Relaxed structures from a DFT study of a Ge dangling bond (backed by three Ge) near the interface of HfO2 on Ge(001)

They can include metastable forms and reference structures, such as a clean host or a free molecule. Learned potentials proposed many of the starting structures, and made any amorphous part.

A reaction's end (Ge88H4Hf37O86), relaxed in r2SCAN:
215
Lattice="11.3521 0 0 0 11.3521 0 -0.0988 -0.4446 27.7928" pbc="T T T"
Ge 11.069 8.843 0.408
Ge 0.406 2.488 0.48
Ge 8.186 5.532 0.513
Ge 5.883 7.965 0.488
Ge 8.74 0.032 0.646
Ge 2.708 0.067 0.587
Ge 5.147 3.253 0.668
Ge 3.341 5.027 0.688
Ge 9.843 7.056 1.654
Ge 7.09 9.82 1.704
Ge 4.23 1.394 1.942
Ge 1.314 9.928 1.936
Ge 10.104 1.432 2.037
Ge 1.497 4.111 1.967
Ge 6.966 4.121 2.043
Ge 4.238 6.92 1.96
Ge 11.309 5.636 3.15
Ge 8.5 8.441 3.232
Ge 5.683 11.239 3.208
Ge 2.783 8.439 3.255
Ge 8.523 2.772 3.356
Ge 2.808 2.691 3.465
Ge 5.67 5.619 3.472
Ge 0.019 11.286 3.485
Ge 7.098 1.279 4.697
Ge 9.936 4.255 4.71
Ge 1.373 6.999 4.666
Ge 4.242 9.86 4.682
Ge 4.237 4.156 4.813
Ge 7.111 7.077 4.771
Ge 9.884 9.825 4.752
Ge 1.422 1.33 4.904
Ge 5.696 2.719 6.149
Ge 2.789 5.604 6.137
Ge -0.02 8.408 6.131
Ge 8.486 -0.093 6.163
Ge 11.319 2.81 6.191
Ge 8.53 5.65 6.169
Ge 5.652 8.467 6.156
Ge 2.868 11.238 6.216
Ge 7.107 4.181 7.545
Ge 4.287 1.334 7.611
Ge 9.89 1.353 7.584
Ge 1.405 4.216 7.602
Ge 4.206 7.03 7.553
Ge 9.942 7.038 7.621
Ge 1.393 9.814 7.576
Ge 7.078 9.867 7.595
Ge 5.643 5.59 8.934
Ge -0.023 -0.089 8.978
Ge 5.688 -0.089 9.031
Ge 2.841 2.776 8.986
Ge 8.516 2.807 9.011
Ge 0.003 5.622 9.036
Ge 2.78 8.403 9.016
Ge 8.524 8.483 9.023
Ge 7.067 7.021 10.334
Ge 1.385 1.353 10.365
Ge 7.118 1.355 10.408
Ge 4.238 4.216 10.417
Ge 4.212 9.836 10.385
Ge 9.989 4.176 10.451
Ge 1.401 7 10.514
Ge 9.954 9.877 10.51
Ge 8.533 5.675 11.745
Ge 2.792 -0.059 11.759
Ge 5.63 2.728 11.777
Ge 5.611 8.385 11.761
Ge 8.582 0.052 11.89
Ge 0.117 2.799 11.889
Ge 2.732 5.487 11.913
Ge 0.021 8.447 11.994
Ge 7.229 4.061 13.044
Ge 6.958 10.005 13.042
Ge 4.07 1.444 13.199
Ge 4.174 6.964 13.231
Ge 1.466 9.955 13.344
Ge 10.068 1.411 13.395
Ge 9.82 7.073 13.37
Ge 1.141 4.41 13.492
Ge 5.924 5.636 14.262
Ge 5.418 -0.114 14.441
Ge 8.122 8.484 14.48
Ge 8.992 3.279 14.577
Ge 3.164 8.737 14.617
Ge 2.512 2.678 14.701
O 6.819 7.201 14.693
Ge 0.239 0.117 14.904
Ge 9.993 5.443 15.175
O 4.37 9.992 15.247
O 1.449 1.364 15.547
H 6.282 0.496 15.57
H -0.003 5.288 15.839
O 6.037 5.174 15.99
O 3.476 2.826 16.166
O 2.573 8.442 16.23
O 7.967 8.822 16.233
O 8.466 2.949 16.259
O 10.869 10.786 16.331
O 3.04 5.627 16.407
O 8.829 5.923 16.532
Hf 6.551 7.124 16.817
O -0.02 7.923 17.087
O 4.955 8.036 17.148
O 4.282 0.491 17.322
O 8.063 0.481 17.516
Hf 7.383 4.078 17.504
Hf 1.84 6.895 17.452
O 2.053 10.644 17.521
O 5.693 2.978 17.573
Hf 3.921 4.353 17.617
Hf 3.965 9.777 17.558
Hf 2.393 1.315 17.668
Hf 6.16 1.025 17.937
O 0.273 5.672 17.991
Hf 0.244 9.738 18.036
Hf 8.158 9.807 18.135
O 2.152 3.321 18.151
O 6.095 10.237 18.164
O 5.8 5.6 18.337
Hf 9.88 6.754 18.297
Hf 9.72 1.527 18.535
O 7.632 7.665 18.455
O 0.481 1.184 18.565
O 9.864 10.869 18.803
O 10.441 3.461 18.943
O 8.307 5.269 18.866
O 2.782 5.665 18.934
O 1.935 8.341 18.879
O 8.004 2.713 18.987
O 9.865 8.62 18.999
Hf 0.871 4.268 19.338
O 3.961 9.892 19.578
O 2.876 1.121 19.736
O 5.743 0.934 19.844
O 4.225 3.748 19.887
Hf 6.752 6.426 19.894
O 0.595 10.204 20.058
O 7.752 10.159 20.108
O 10.216 6.063 20.224
Hf 9.056 4.037 20.441
O 5.956 8.145 20.474
Hf 1.012 0.845 20.65
O 10.06 1.343 20.582
Hf 5.753 10.228 20.589
O 1.25 2.862 20.845
Hf 2.435 9.096 20.761
Hf 4.425 2.059 20.895
Hf 3.39 5.417 20.885
Hf 9.605 10.32 20.918
O 1.232 5.443 21.05
O 7.823 5.43 21.28
O 3.344 7.349 21.342
O 5.362 5.772 21.458
O 10.446 3.875 21.891
O 9.541 8.533 21.907
O 8.056 3.01 22.02
Hf 10.989 6.734 21.974
O 4.186 9.54 22.036
O 2.028 10.836 21.986
O 0.902 8.315 22.137
O 5.437 0.321 22.213
O 10.901 -0.16 22.338
O 8.369 0.11 22.326
Hf 5.174 7.749 22.397
O 3.219 1.741 22.474
O 5.334 3.15 22.499
O 3.026 4.388 22.569
Hf 9.661 1.808 22.712
Hf 1 3.867 22.652
Hf 6.782 4.483 22.743
O 6.752 9.205 22.689
Hf 3.66 -0.127 23.306
O 0.342 2.025 23.401
O 9.524 6.405 23.354
O 6.771 6.679 23.363
O 0.621 5.7 23.544
Hf 0.603 9.875 23.453
Hf 8.379 8.178 23.639
Hf 6.833 -0.191 23.72
Hf 3.862 3.194 23.993
O 4.605 7.477 24.314
O 2.442 9.87 24.301
O 9.542 3.384 24.412
O 10.333 9.042 24.426
O 9.25 0.947 24.583
O 5.02 10.412 24.607
O 6.7 1.622 24.719
O 1.864 3.67 24.684
O 7.371 4.524 24.705
O 4.86 4.715 24.828
O 3.118 1.381 24.918
O 7.966 9.856 24.878
O 0.279 -0.154 25.131
Hf 9.37 5.358 25.076
Hf 1.137 1.704 25.252
Hf 6.075 6.288 25.291
Hf 1.451 5.718 25.463
O 8.125 6.981 25.459
Hf 8.242 2.427 25.615
Hf 3.686 8.866 25.554
Hf 9.706 10.614 25.58
O 2.19 7.516 25.674
O 10.996 5.73 26.171
O 11.175 2.463 26.642
O 5.235 7.806 26.64
O 8.619 4.114 26.93
O 2.582 4.951 26.935
H 0.284 8.052 26.879
O 8.496 0.589 26.965
H 5.518 2.42 27.045
O 3.383 9.955 27.22
O 1.574 0.895 27.565
O 6.695 6.052 27.597
O 9.847 9.778 27.573

A reaction's end (Ge88H4Hf37O86), relaxed in r2SCAN:
215
Lattice="11.3521 0 0 0 11.3521 0 -0.0988 -0.4446 27.7928" pbc="T T T"
Ge 11.067 8.841 0.406
Ge 0.401 2.486 0.478
Ge 8.183 5.533 0.513
Ge 5.88 7.965 0.488
Ge 8.738 0.03 0.647
Ge 2.704 0.068 0.586
Ge 5.146 3.253 0.664
Ge 3.34 5.025 0.682
Ge 9.839 7.058 1.651
Ge 7.088 9.82 1.703
Ge 4.229 1.394 1.938
Ge 1.311 9.926 1.934
Ge 10.102 1.43 2.038
Ge 1.493 4.113 1.961
Ge 6.963 4.121 2.041
Ge 4.234 6.919 1.958
Ge 11.305 5.638 3.144
Ge 8.499 8.442 3.231
Ge 5.681 11.24 3.205
Ge 2.781 8.438 3.252
Ge 8.52 2.771 3.353
Ge 2.805 2.692 3.459
Ge 5.669 5.62 3.47
Ge 0.018 11.284 3.484
Ge 7.095 1.278 4.697
Ge 9.933 4.256 4.702
Ge 1.366 7.001 4.662
Ge 4.24 9.861 4.678
Ge 4.235 4.156 4.809
Ge 7.11 7.079 4.771
Ge 9.883 9.826 4.753
Ge 1.421 1.332 4.9
Ge 5.694 2.72 6.147
Ge 2.785 5.605 6.128
Ge -0.022 8.41 6.133
Ge 8.486 -0.092 6.164
Ge 11.316 2.812 6.183
Ge 8.531 5.651 6.165
Ge 5.65 8.471 6.153
Ge 2.869 11.242 6.212
Ge 7.106 4.182 7.541
Ge 4.199 7.031 7.542
Ge 4.291 1.329 7.612
Ge 9.892 1.359 7.58
Ge 1.407 4.212 7.593
Ge 9.943 7.033 7.622
Ge 1.394 9.824 7.575
Ge 7.082 9.863 7.596
Ge 5.646 5.602 8.918
Ge -0.026 -0.081 8.977
Ge 5.698 -0.086 9.032
Ge 2.84 2.776 8.981
Ge 8.514 2.807 9.01
Ge 0.012 5.615 9.029
Ge 2.785 8.41 9.008
Ge 8.522 8.475 9.024
Ge 7.062 7.012 10.338
Ge 1.387 1.362 10.371
Ge 7.118 1.364 10.417
Ge 4.256 4.212 10.397
Ge 9.961 4.211 10.447
Ge 4.218 9.837 10.379
Ge 1.373 7.036 10.499
Ge 9.951 9.88 10.499
Ge 2.791 -0.076 11.751
Ge 5.672 2.77 11.794
Ge 2.819 5.585 11.848
Ge 8.537 5.703 11.773
Ge 5.629 8.394 11.762
Ge 8.588 0.047 11.89
Ge 0.015 2.746 11.872
Ge -0.026 8.439 11.996
Ge 7.328 4.024 13.095
Ge 7.032 9.945 13.062
Ge 4.17 1.363 13.156
Ge 1.46 4.147 13.294
Ge 4.241 6.964 13.266
Ge 1.472 9.918 13.321
Ge 9.912 6.975 13.427
Ge 10.031 1.389 13.454
H 0.7 5.058 14.301
Ge 5.998 5.609 14.262
Ge 5.488 -0.178 14.434
Ge 8.21 8.417 14.491
Ge 3.171 8.725 14.622
Ge 2.662 2.523 14.688
Ge 9.165 3.355 14.659
O 6.839 7.202 14.692
Ge 0.269 0.088 14.876
O 4.354 10.004 15.239
Ge 10.338 5.474 15.45
O 1.498 1.331 15.523
H 6.285 0.483 15.578
O 6.084 5.17 15.999
O 3.513 2.826 16.177
O 2.565 8.44 16.232
O 7.997 8.814 16.234
O 8.586 2.951 16.328
O 10.899 10.781 16.31
O 3.056 5.639 16.417
O 8.86 5.941 16.55
Hf 6.57 7.127 16.815
O -0.044 7.934 17.108
O 4.976 8.055 17.113
O 4.284 0.496 17.329
Hf 1.823 6.89 17.45
O 8.047 0.487 17.501
Hf 7.42 4.082 17.491
O 2.059 10.64 17.538
O 5.72 2.99 17.565
Hf 3.931 4.363 17.625
Hf 3.976 9.782 17.556
Hf 2.39 1.312 17.7
Hf 6.156 1.038 17.946
O 0.246 5.665 17.968
Hf 0.244 9.75 18.035
O 2.152 3.325 18.141
Hf 8.151 9.816 18.126
O 6.094 10.241 18.168
O 5.777 5.62 18.34
Hf 9.857 6.777 18.326
Hf 9.708 1.544 18.506
O 7.639 7.668 18.465
O 0.477 1.191 18.561
O 9.86 10.882 18.765
O 8.292 5.268 18.878
O 2.76 5.664 18.934
O 1.914 8.331 18.885
O 8 2.707 19.003
O 10.433 3.465 18.953
O 9.861 8.642 19.047
Hf 0.865 4.271 19.328
O 3.961 9.883 19.574
O 2.868 1.12 19.744
O 5.734 0.937 19.85
O 4.219 3.751 19.884
Hf 6.737 6.423 19.897
O 0.58 10.215 20.058
O 7.753 10.174 20.104
O 10.206 6.06 20.233
Hf 9.044 4.032 20.448
O 5.953 8.146 20.475
O 10.062 1.33 20.573
Hf 5.753 10.229 20.591
Hf 0.988 0.851 20.664
O 1.248 2.869 20.837
Hf 2.429 9.099 20.758
Hf 4.419 2.062 20.901
Hf 3.378 5.42 20.885
Hf 9.615 10.308 20.892
O 1.219 5.443 21.047
O 7.81 5.424 21.286
O 3.336 7.351 21.338
O 5.349 5.774 21.462
O 10.436 3.863 21.894
O 9.537 8.533 21.91
O 8.046 3.005 22.028
Hf 10.983 6.739 21.976
O 4.178 9.542 22.034
O 2.019 10.839 21.986
O 0.898 8.318 22.134
O 5.429 0.324 22.215
O 10.892 -0.168 22.333
O 8.361 0.11 22.328
Hf 5.166 7.751 22.397
O 3.211 1.743 22.477
O 5.324 3.15 22.499
Hf 0.988 3.866 22.647
O 3.016 4.391 22.568
Hf 9.65 1.797 22.706
O 6.744 9.209 22.685
Hf 6.772 4.482 22.75
Hf 3.653 -0.127 23.306
O 0.341 2.015 23.387
O 9.517 6.406 23.354
O 6.765 6.683 23.363
O 0.614 5.701 23.543
Hf 0.596 9.874 23.452
Hf 8.372 8.181 23.637
Hf 6.831 -0.187 23.716
Hf 3.851 3.196 23.992
O 4.6 7.478 24.314
O 2.436 9.868 24.299
O 9.544 3.385 24.417
O 10.328 9.039 24.428
O 9.254 0.947 24.586
O 5.011 10.411 24.608
O 6.703 1.623 24.719
O 1.85 3.669 24.68
O 7.37 4.527 24.709
O 4.861 4.716 24.817
O 3.107 1.382 24.919
O 7.961 9.858 24.876
O 0.274 -0.157 25.13
Hf 9.367 5.359 25.076
Hf 1.127 1.703 25.245
Hf 6.073 6.291 25.29
Hf 1.446 5.719 25.46
O 8.12 6.983 25.46
Hf 8.246 2.427 25.617
Hf 3.682 8.868 25.553
Hf 9.701 10.611 25.579
O 2.186 7.516 25.674
O 10.993 5.732 26.173
O 11.166 2.458 26.641
O 5.231 7.806 26.64
O 8.617 4.115 26.933
O 2.585 4.948 26.927
H 0.282 8.055 26.875
O 8.493 0.587 26.967
H 5.52 2.422 27.041
O 3.379 9.955 27.221
O 1.568 0.893 27.566
O 6.691 6.052 27.598
O 9.844 9.777 27.573

A reaction's end (Ge88H4Hf37O86), relaxed in r2SCAN:
215
Lattice="11.3521 0 0 0 11.3521 0 -0.0988 -0.4446 27.7928" pbc="T T T"
Ge 11.072 8.85 0.403
Ge 0.412 2.493 0.48
Ge 8.193 5.541 0.52
Ge 5.887 7.973 0.49
Ge 2.711 0.07 0.594
Ge 8.743 0.039 0.651
Ge 5.155 3.26 0.665
Ge 3.348 5.036 0.664
Ge 9.848 7.067 1.654
Ge 7.095 9.827 1.705
Ge 4.236 1.401 1.939
Ge 1.315 9.93 1.937
Ge 10.108 1.439 2.039
Ge 1.503 4.126 1.953
Ge 6.97 4.129 2.046
Ge 4.238 6.925 1.954
Ge 11.314 5.645 3.144
Ge 8.504 8.447 3.232
Ge 5.687 11.245 3.206
Ge 2.786 8.442 3.252
Ge 8.525 2.775 3.356
Ge 2.811 2.703 3.453
Ge 5.668 5.625 3.469
Ge 0.021 11.29 3.484
Ge 7.1 1.282 4.699
Ge 9.938 4.264 4.702
Ge 1.377 7.003 4.665
Ge 4.245 9.865 4.676
Ge 4.238 4.161 4.81
Ge 7.111 7.083 4.767
Ge 9.888 9.829 4.752
Ge 1.425 1.341 4.893
Ge 5.694 2.722 6.145
Ge 2.793 5.607 6.137
Ge -0.018 8.41 6.13
Ge 8.488 -0.092 6.162
Ge 11.322 2.821 6.179
Ge 8.526 5.652 6.162
Ge 5.653 8.474 6.151
Ge 2.87 11.247 6.205
Ge 7.102 4.181 7.543
Ge 4.287 1.336 7.607
Ge 9.896 1.365 7.567
Ge 1.409 4.218 7.6
Ge 4.213 7.032 7.55
Ge 9.941 7.032 7.612
Ge 1.401 9.822 7.566
Ge 7.081 9.865 7.594
Ge 5.651 5.596 8.941
Ge -0.017 -0.072 8.955
Ge 5.687 -0.086 9.024
Ge 2.839 2.776 8.988
Ge 8.512 2.801 9.001
Ge 0 5.617 9.03
Ge 2.787 8.406 9.004
Ge 8.523 8.471 9.014
Ge 1.389 1.351 10.369
Ge 7.11 1.362 10.406
Ge 4.236 4.22 10.419
Ge 9.967 4.179 10.444
Ge 7.08 7.011 10.353
Ge 4.22 9.833 10.376
Ge 1.366 7.039 10.491
Ge 9.955 9.893 10.458
Ge 2.797 -0.076 11.75
Ge 5.645 2.742 11.789
Ge 8.575 5.688 11.782
Ge 5.628 8.389 11.756
Ge 8.559 0.007 11.854
Ge 0.042 2.75 11.876
Ge 2.743 5.555 11.872
Ge -0.022 8.482 11.96
Ge 7.215 4.116 13.07
Ge 7.047 9.903 13.078
Ge 4.137 1.373 13.175
Ge 4.184 6.983 13.215
Ge 1.477 9.927 13.327
Ge 10.065 1.284 13.384
Ge 1.295 4.253 13.387
Ge 9.968 6.995 13.393
Ge 5.867 5.644 14.299
Ge 5.494 -0.176 14.429
Ge 8.206 8.347 14.527
Ge 8.849 3.043 14.557
H 9.982 4.249 14.586
Ge 3.174 8.729 14.618
Ge 2.594 2.576 14.675
O 6.777 7.198 14.692
Ge 0.274 0.062 14.916
Ge 11.144 5.483 15
O 4.376 9.992 15.229
O 1.463 1.345 15.522
H 6.302 0.484 15.565
O 5.83 5.18 16.008
O 3.518 2.821 16.126
O 2.582 8.434 16.219
O 7.979 8.789 16.244
O 8.555 2.934 16.276
O 2.972 5.604 16.344
O 10.87 10.778 16.34
O 8.45 5.889 16.676
Hf 6.569 7.098 16.843
O 0.003 7.886 16.988
O 4.941 8.034 17.189
O 4.304 0.515 17.332
Hf 1.811 6.88 17.422
O 8.072 0.465 17.5
O 5.731 2.999 17.517
Hf 7.434 4.159 17.489
Hf 3.951 4.374 17.547
O 2.059 10.629 17.517
Hf 3.999 9.782 17.552
Hf 2.405 1.291 17.697
O 0.235 5.624 17.926
Hf 6.19 1.073 17.954
Hf 0.231 9.687 18.037
O 2.17 3.311 18.107
Hf 9.803 6.673 18.189
Hf 8.155 9.788 18.151
O 6.086 10.252 18.183
O 5.818 5.586 18.358
Hf 9.71 1.516 18.533
O 7.576 7.682 18.522
O 0.473 1.185 18.57
O 9.843 8.581 18.8
O 2.784 5.659 18.886
O 1.846 8.31 18.886
O 9.842 10.86 18.865
O 8 2.688 18.97
O 10.423 3.454 18.959
O 8.291 5.23 18.976
Hf 0.871 4.248 19.29
O 3.932 9.866 19.568
O 2.864 1.107 19.741
O 5.734 0.944 19.852
O 4.223 3.743 19.859
Hf 6.752 6.415 19.933
O 0.588 10.198 20.052
O 7.726 10.153 20.128
O 10.205 6.112 20.181
Hf 9.035 4.003 20.473
O 5.938 8.141 20.509
O 10.043 1.362 20.607
Hf 5.723 10.219 20.573
Hf 0.988 0.839 20.652
Hf 2.401 9.086 20.748
O 1.23 2.858 20.825
Hf 3.382 5.418 20.844
Hf 4.413 2.068 20.882
O 1.226 5.431 21.006
Hf 9.547 10.391 20.974
O 7.82 5.415 21.341
O 3.326 7.342 21.331
O 5.344 5.765 21.476
O 10.438 3.904 21.912
Hf 10.968 6.736 21.931
O 9.528 8.567 21.899
O 4.164 9.535 22.036
O 2.011 10.829 21.984
O 8.045 2.999 22.063
O 0.885 8.313 22.133
O 5.423 0.309 22.216
O 10.9 -0.138 22.36
O 8.358 0.131 22.357
Hf 5.148 7.746 22.403
O 3.203 1.738 22.466
O 5.331 3.125 22.481
O 3.029 4.379 22.529
Hf 1.004 3.881 22.626
Hf 9.665 1.837 22.743
O 6.74 9.207 22.719
Hf 6.751 4.481 22.778
Hf 3.642 -0.131 23.29
O 0.348 2.045 23.395
O 9.531 6.432 23.353
O 6.763 6.689 23.376
O 0.634 5.715 23.521
Hf 0.596 9.871 23.45
Hf 8.374 8.197 23.641
Hf 6.798 -0.193 23.735
Hf 3.855 3.191 23.963
O 4.592 7.48 24.331
O 2.432 9.867 24.302
O 9.556 3.401 24.424
O 10.323 9.057 24.432
O 9.274 0.976 24.61
O 4.999 10.42 24.617
O 6.707 1.626 24.734
O 1.872 3.685 24.665
O 7.391 4.53 24.737
O 4.904 4.719 24.738
O 3.111 1.387 24.911
O 7.965 9.879 24.889
O 0.285 -0.145 25.134
Hf 9.379 5.378 25.064
Hf 1.136 1.715 25.238
Hf 6.083 6.301 25.291
Hf 1.454 5.728 25.437
O 8.126 6.995 25.464
Hf 8.245 2.449 25.624
Hf 3.678 8.874 25.557
Hf 9.708 10.63 25.583
O 2.178 7.527 25.684
O 11.008 5.735 26.165
O 11.19 2.475 26.646
O 5.239 7.815 26.645
O 2.626 4.957 26.897
H 0.287 8.058 26.874
O 8.495 0.6 26.98
H 5.532 2.426 27.044
O 8.638 4.118 26.953
O 3.389 9.953 27.236
O 1.575 0.894 27.579
O 6.7 6.059 27.607
O 9.851 9.787 27.579

A reaction's end (Ge88H4Hf37O86), relaxed in r2SCAN:
215
Lattice="11.3521 0 0 0 11.3521 0 -0.0988 -0.4446 27.7928" pbc="T T T"
Ge 11.073 8.846 0.402
Ge 0.413 2.487 0.479
Ge 8.193 5.539 0.519
Ge 5.886 7.971 0.49
Ge 8.744 0.035 0.65
Ge 2.712 0.065 0.596
Ge 5.152 3.255 0.665
Ge 3.344 5.032 0.667
Ge 9.849 7.06 1.654
Ge 7.096 9.822 1.706
Ge 4.236 1.396 1.941
Ge 1.316 9.923 1.938
Ge 10.109 1.434 2.039
Ge 1.501 4.117 1.956
Ge 6.97 4.124 2.044
Ge 4.238 6.92 1.954
Ge 11.312 5.634 3.148
Ge 8.504 8.439 3.231
Ge 5.687 11.238 3.207
Ge 2.785 8.434 3.253
Ge 8.525 2.769 3.355
Ge 2.81 2.695 3.455
Ge 5.668 5.619 3.469
Ge 0.021 11.283 3.484
Ge 7.102 1.275 4.695
Ge 9.936 4.252 4.711
Ge 1.377 6.992 4.663
Ge 9.889 9.82 4.75
Ge 4.245 9.857 4.679
Ge 4.239 4.152 4.808
Ge 7.111 7.075 4.768
Ge 1.426 1.33 4.895
Ge 5.696 2.712 6.141
Ge 2.792 5.596 6.134
Ge -0.018 8.396 6.125
Ge 11.324 2.805 6.187
Ge 8.521 5.643 6.168
Ge 5.654 8.465 6.155
Ge 2.872 11.239 6.208
Ge 8.488 11.249 6.159
Ge 7.096 4.168 7.546
Ge 4.21 7.019 7.548
Ge 4.295 1.326 7.608
Ge 9.894 1.344 7.571
Ge 1.415 4.207 7.602
Ge 9.94 7.025 7.613
Ge 1.401 9.803 7.559
Ge 7.083 9.861 7.597
Ge 5.635 5.58 8.943
Ge -0.022 -0.108 8.953
Ge 5.693 -0.091 9.034
Ge 2.853 2.768 8.989
Ge 8.507 2.784 8.998
Ge -0.002 5.603 9.025
Ge 2.791 8.399 9.002
Ge 8.526 8.468 9.017
Ge 1.404 1.315 10.334
Ge 7.066 7.006 10.332
Ge 7.113 1.355 10.423
Ge 4.24 4.203 10.446
Ge 9.964 4.164 10.432
Ge 4.224 9.823 10.38
Ge 1.364 7.027 10.481
Ge 9.951 9.878 10.487
Ge 8.528 5.66 11.748
Ge 2.799 -0.091 11.751
Ge 0.032 2.675 11.817
Ge 5.681 2.754 11.827
Ge 5.625 8.373 11.76
Ge 8.577 0.021 11.884
Ge 2.74 5.565 11.878
Ge -0.003 8.458 11.976
Ge 7.284 4.084 13.137
Ge 7.049 9.9 13.068
Ge 4.157 1.357 13.168
Ge 4.19 6.967 13.238
Ge 1.322 4.135 13.308
Ge 1.479 9.922 13.339
Ge 10.045 1.34 13.421
Ge 9.891 6.99 13.353
Ge 5.891 5.627 14.301
Ge 5.503 -0.188 14.435
Ge 10.812 5.088 14.546
Ge 8.183 8.35 14.543
Ge 9.119 3.283 14.612
Ge 3.179 8.726 14.629
Ge 2.62 2.538 14.68
O 6.756 7.21 14.701
Ge 0.264 0.077 14.906
O 4.378 9.991 15.233
O 1.478 1.337 15.526
H 6.315 0.471 15.566
O 5.834 5.183 16.015
H 11.26 5.347 15.972
O 3.535 2.846 16.116
O 2.569 8.453 16.226
O 8.706 2.997 16.318
O 7.981 8.799 16.251
O 10.874 10.789 16.335
O 2.984 5.629 16.354
O 8.447 5.917 16.669
Hf 6.556 7.099 16.856
O -0.011 7.906 17.017
O 4.934 8.05 17.191
O 4.303 0.529 17.331
Hf 1.81 6.897 17.427
O 8.06 0.485 17.483
O 5.763 3.012 17.5
Hf 7.475 4.163 17.468
Hf 3.964 4.396 17.543
O 2.058 10.64 17.535
Hf 3.996 9.796 17.561
Hf 2.402 1.302 17.717
O 0.235 5.638 17.919
Hf 6.185 1.088 17.956
Hf 0.226 9.704 18.04
O 2.178 3.325 18.1
Hf 9.803 6.709 18.191
Hf 8.148 9.809 18.151
O 6.084 10.264 18.19
O 5.81 5.608 18.361
Hf 9.711 1.543 18.502
O 7.58 7.694 18.522
O 0.476 1.2 18.571
O 9.834 8.61 18.838
O 9.837 10.889 18.84
O 2.783 5.671 18.89
O 1.849 8.324 18.894
O 8.012 2.696 18.975
O 10.435 3.468 18.965
O 8.296 5.239 18.968
Hf 0.881 4.263 19.288
O 3.933 9.88 19.576
O 2.863 1.117 19.749
O 5.734 0.958 19.855
O 4.228 3.752 19.858
Hf 6.757 6.425 19.932
O 0.566 10.211 20.061
O 7.731 10.172 20.128
O 10.211 6.13 20.173
Hf 9.043 4.013 20.467
O 5.943 8.152 20.509
O 10.059 1.368 20.602
Hf 5.728 10.23 20.577
Hf 0.977 0.855 20.661
O 1.239 2.874 20.821
Hf 3.387 5.428 20.845
Hf 2.402 9.095 20.753
Hf 4.414 2.079 20.887
O 1.23 5.444 21.008
Hf 9.566 10.39 20.953
O 7.828 5.425 21.336
O 3.331 7.353 21.329
O 5.349 5.773 21.475
O 10.442 3.921 21.91
Hf 10.969 6.744 21.929
O 9.532 8.573 21.898
O 4.165 9.543 22.04
O 2.009 10.84 21.986
O 8.049 3.006 22.056
O 0.889 8.319 22.134
O 5.425 0.318 22.217
O 10.896 -0.136 22.361
O 8.361 0.136 22.352
Hf 5.152 7.755 22.402
O 3.207 1.746 22.473
O 5.333 3.138 22.487
O 3.032 4.391 22.532
Hf 1.005 3.892 22.623
Hf 9.663 1.834 22.734
O 6.742 9.215 22.717
Hf 6.76 4.488 22.771
Hf 3.645 -0.125 23.293
O 0.352 2.047 23.382
O 9.531 6.438 23.351
O 6.765 6.695 23.375
O 0.636 5.725 23.522
Hf 0.596 9.877 23.45
Hf 8.377 8.203 23.638
Hf 6.806 -0.185 23.729
Hf 3.855 3.201 23.968
O 4.596 7.486 24.33
O 2.433 9.872 24.304
O 9.559 3.404 24.422
O 10.326 9.059 24.433
O 9.275 0.978 24.607
O 5.002 10.426 24.618
O 6.71 1.631 24.732
O 1.867 3.692 24.662
O 7.391 4.534 24.73
O 4.896 4.724 24.76
O 3.108 1.395 24.916
O 7.967 9.883 24.887
O 0.286 -0.14 25.132
Hf 9.38 5.383 25.06
Hf 1.133 1.722 25.23
Hf 6.084 6.305 25.29
Hf 1.453 5.733 25.437
O 8.128 6.998 25.464
Hf 8.248 2.453 25.62
Hf 3.681 8.878 25.555
Hf 9.709 10.633 25.583
O 2.182 7.53 25.687
O 11.006 5.741 26.164
O 11.19 2.473 26.647
O 5.24 7.816 26.647
O 2.615 4.953 26.904
H 0.291 8.056 26.874
O 8.498 0.598 26.98
H 5.529 2.419 27.045
O 8.636 4.119 26.95
O 3.394 9.952 27.239
O 1.574 0.887 27.583
O 6.701 6.059 27.609
O 9.853 9.784 27.579
